Simulation summary

| crystal | system | method | remark | activation energy from the adsorbed reactant [eV] |
|---|---|---|---|---|
| CH3CH2C(O)CCHCCHCH* → CH3CH2C(O)CCHC* + C2H2* on Mo(110) | - | optB88-vdW//rev-vdW-DF2 | the same calculation in rev-vdW-DF2 missed its lab check; the barrier may be too low, as DFT didn't follow the whole path | 0.63 |
| reaction Ru(Me-amd)(CO)2* → Ru(Me-amd)(CO)* + CO* on Ru(10-11) | Me-amd: N,N'-dimethylacetamidinate | RPBE//rev-vdW-DF2 | - | 0.19 |